Computed values

Crystal & Case & Method & Remark & Result \\
\hline
SiH₂OC(CF₃)(CHC(CF₃)(O)) on the (0001) surface of ruthenium & - & rev-vdW-DF2 & - & d_min(O–Ru), adsorbate O to surface Ru 2.03 angstrom; d_min(C–Ru), adsorbate C to surface Ru 2.16 angstrom; d_min(H–Ru), adsorbate H to surface Ru 1.70 angstrom; d_min(Si–Ru), adsorbate Si to surface Ru 2.37 angstrom; longest O-C bond length in the adsorbate 1.40 angstrom; longest C-C bond length in the adsorbate 1.53 angstrom \\
O₂/RuO₂(110), clean surface & coverage 0.85 per nm², intact & RPBE & the slab's magnetism is unchecked & d_min(O_ads-Ru_surf) 2.05 angstrom \\